r2SCAN with semicore states predicts that an O atom (bonded to 1 In and 2 Ga at 1.89 to 2.20 Å) in glassy InGaZnO4 (quenched sample no. 1, free of defects) (remark: such values missed their lab check; a learned potential made the glass) has a C_Q(¹⁷O) of 4.93 MHz.
LAK on r2SCAN geometries gives an O atom (bonded to 1 In, 1 Ga and 2 Zn; 3.05 Å from the defect) at interstitial H (charge -1; as H on metal; nearest metals Zn at 1.7 Å, Zn at 1.7 Å, In at 2.8 Å, Ga at 3.0 Å and Zn at 3.4 Å) in amorphous In-Ga-Zn oxide (In:Ga:Zn = 1:1:4) (remark: such values missed their lab check; a learned potential made the glass; usually not the lowest form at this charge) a C_Q(¹⁷O) of 1.78 MHz.
LAK on r2SCAN geometries gives an O atom (bonded to 4 Zn; 2.54 Å from the defect) at an O vacancy (charge +2; the missing O was bonded to 2 In and 2 Zn; nearest metals Zn at 2.3 Å, In at 2.4 Å, Zn at 2.5 Å, In at 2.6 Å and Zn at 3.0 Å) in amorphous In-Ga-Zn-O (In:Ga:Zn = 5:1:6) (remark: such values missed their lab check; a learned potential made the glass) a C_Q(¹⁷O) of 1.83 MHz.
HSE06 on r2SCAN geometries predicts that an O atom (bonded to 3 Ga; 2.86 Å from the defect) at interstitial H (charge -1; as a hydroxyl; nearest metals Ga at 2.3 Å, Zn at 2.8 Å, Ga at 3.0 Å, Ga at 3.1 Å and Ga at 3.1 Å) in amorphous ternary oxide containing gallium and zinc in a mole ratio of 5 to 1 (remark: such values missed their lab check; a learned potential made the glass; metals trap two of the electrons, and in HSE06 such forms are almost never as stable as charge +1) has a C_Q(¹⁷O) of -5.40 MHz.
LAK on r2SCAN geometries predicts that an O atom (bonded to 2 In, 1 Ga and 1 Zn; to 1 In, 1 Ga and 1 Zn without the defect; 2.70 Å from the defect) at interstitial H (charge -1; as H on metal; nearest metals In at 1.7 Å, In at 2.0 Å, Ga at 2.6 Å, Ga at 2.7 Å and Ga at 3.5 Å) in amorphous In-Ga-Zn oxide (In:Ga:Zn = 3:2:1) (remark: such values missed their lab check; a learned potential made the glass; usually not the lowest form at this charge) has a C_Q(¹⁷O) of -3.77 MHz.
LAK on r2SCAN geometries gives an O atom (bonded to 1 Ga and 2 Zn; 1.97 Å from the defect) at interstitial H (charge +1; as a hydroxyl; nearest metals Zn at 2.3 Å, Zn at 2.4 Å, Ga at 2.5 Å, Zn at 2.5 Å and Zn at 2.6 Å) in amorphous ternary oxide containing gallium and zinc in a mole ratio of 1 to 2 (remark: such values missed their lab check; a learned potential made the glass) a C_Q(¹⁷O) of 4.52 MHz.
HSE06 on r2SCAN geometries gives an O atom (neighbours Zn at 1.95 Å (which has 4 O), Zn at 2.07 Å (4 O), Zn at 2.08 Å (4 O), In at 2.11 Å (5 O); 2.44 Å from the defect) at an O vacancy (charge 0; the missing O was bonded to 3 In and 1 Zn; nearest metals In at 2.0 Å, In at 2.0 Å, In at 2.7 Å, Zn at 2.7 Å and Zn at 2.9 Å) in amorphous ternary oxide containing indium and zinc in a mole ratio of 1 to 3 (remark: such values missed their lab check; a learned potential made the glass; it may ionize in a larger cell) a C_Q(¹⁷O) of 2.15 MHz and a quadrupole asymmetry parameter η of 0.25.
DFT-r2SCAN gives an O atom (bonded to 2 In and 1 Zn; 3.76 Å from the defect) at an O vacancy holding one H (charge -1; as H on metal; the missing O was bonded to 2 In and 2 Zn; nearest metals Zn at 1.5 Å, Zn at 2.1 Å, In at 2.5 Å, In at 2.5 Å and In at 2.9 Å) in amorphous In-Ga-Zn-O (In:Ga:Zn = 2:1:1) (remark: such values missed their lab check; a learned potential made the glass; it may ionize in a larger cell; metals trap two of the electrons, and in HSE06 such forms are almost never as stable as charge +1; includes a lasting rearrangement of the glass) a C_Q(¹⁷O) of 2.86 MHz and a quadrupole asymmetry parameter η of 0.66.
LAK on r2SCAN geometries predicts that an O atom (bonded to 3 Ga; 3.36 Å from the defect) at an O vacancy holding one H (charge +1; as H on metal; the missing O was bonded to 3 Ga; nearest metals Ga at 1.7 Å, Ga at 2.0 Å, Ga at 2.0 Å, Ga at 2.9 Å and Ga at 3.1 Å) in glassy Ga2O3 (remark: such values missed their lab check; a learned potential made the glass) has a C_Q(¹⁷O) of 5.37 MHz.
LAK on r2SCAN geometries predicts that an O atom (bonded to 2 In and 2 Zn; 2.62 Å from the defect) at an O vacancy holding two H (charge 0; as two H on metals; the missing O was bonded to 3 In and 1 Zn; nearest metals Zn at 2.1 Å, In at 2.2 Å, In at 2.3 Å, In at 2.5 Å and Zn at 3.1 Å) in amorphous In-Ga-Zn oxide (In:Ga:Zn = 4:2:3) (remark: such values missed their lab check; a learned potential made the glass) has a C_Q(¹⁷O) of 2.82 MHz.
DFT-r2SCAN predicts that an O atom (bonded to 1 In, 1 Ga and 1 Zn; 3.31 Å from the defect) at interstitial H (charge -1; as a hydroxyl; nearest metals Ga at 2.4 Å, Zn at 2.5 Å, Zn at 2.5 Å, Zn at 2.7 Å and Ga at 2.7 Å) in amorphous In-Ga-Zn-O (In:Ga:Zn = 1:3:2) (remark: such values missed their lab check; a learned potential made the glass; metals trap two of the electrons, and in HSE06 such forms are almost never as stable as charge +1; includes a lasting rearrangement of the glass) has a C_Q(¹⁷O) of 4.85 MHz and a quadrupole asymmetry parameter η of 0.29.
HSE06 on r2SCAN geometries gives an O atom (bonded to 2 In and 2 Zn at 1.94 to 2.17 Å) in amorphous In-Ga-Zn-O (In:Ga:Zn = 3:1:2) (quenched sample no. 2, free of defects) (remark: such values missed their lab check; a learned potential made the glass) a C_Q(¹⁷O) of 4.24 MHz.